First-principles data

Within r2SCAN+rVV10, the band of the scissor of SiH2 bonded to two Si (one mode per cell) at the reacting site before the step H* + H* → H2(g) (with one atom from each of two neighbouring top atoms that aren't dimerised (SiH-H and GeH-H); each site atom also has an outer H) on H-passivated Si(001)-2×1 (cell area 2.4 nm²) (remark: not checked against measurements; this method's intensities are noisy on Si and Ge, and weak ones by twofold or more) is found to have an infrared intensity (per cell, field normal to the surface) of 14 km/mol.
The band of the skeletal bend at N bonded to two C and Hf (mixed with the skeletal bend at Hf bonded to two N and two O; 2 modes per cell) at the reacting site after the step O-H* + O-Hf(NEtMe)3* → (O)2Hf(NEtMe)2* + HNEtMe (earlier: Hf(NEtMe)4 binds at O-H and loses NEtMe as HNEtMe) on amorphous SiO2 surface with 4.1 OH groups per nm² (cell area 1.5 nm²) was studied in GGA-PBEsol (remark: not checked against measurements; one small patch, and a learned potential made the glass; the product may have lower forms; rough, from few k-points), where its infrared intensity (per cell, summed over both in-plane directions) equals 27 km/mol.